We ran PET-MAD-S 1.6 (machine-learned potential) on BaSnF6 (space group Fm-3m) (-0.8% biaxial strain in the (001) plane) and found that its softest optical mode frequency at q = 0 (negative if unstable) is -34.52 1/cm.

We ran r2SCAN on Ba<sub>2</sub>BrH<sub>3</sub> (space group No. 164) and found that its softest optical mode frequency at q = 0 (negative if unstable) is 69.77 1/cm, its average ε<sub>∞</sub> is 3.933, its static refractive index n(0) averaged over directions is 1.983 and its n<sub>e</sub> − n<sub>o</sub> is -0.093.

When infinite-layer CaCuO<sub>2</sub> (uniaxial strain ε = -2% along [100]) is calculated with r2SCAN, the softest optical mode frequency at q = 0 (negative if unstable) is 125.4 1/cm.

When CoPtW (space group No. 44) (uniaxial strain ε = +1% along [010]) is calculated with PBEsol, the softest optical mode frequency at q = 0 (negative if unstable) is 121.9 1/cm.

When ZnZrIrNi (space group F-43m) is calculated with PBEsol, the softest optical mode frequency at q = 0 (negative if unstable) is 135.2 1/cm.

When CsPt<sub>2</sub>Se<sub>3</sub> (space group No. 166) is calculated with r2SCAN, the softest optical mode frequency at q = 0 (negative if unstable) is 37.05 1/cm, the κ<sub>l</sub>,avg (300 K) is 2.135 W/(m K), the phonon thermal conductivity perpendicular to the c-axis at 300 K is 3.006 W/(m K), the c-axis phonon thermal conductivity κ<sub>ph</sub> at T = 300 K is 0.393 W/(m K) and the average lattice thermal conductivity of the isotopically pure crystal at 300 K is 2.214 W/(m K).

We ran r2SCAN on Pd4Ga (space group Cmmm) and found that its softest optical mode frequency at q = 0 (negative if unstable) is 104.5 1/cm.

We ran PBEsol on GeSi3 (space group I-42d) (-3% uniaxial strain along [100]) and found that its softest optical mode frequency at q = 0 (negative if unstable) is 105.3 1/cm.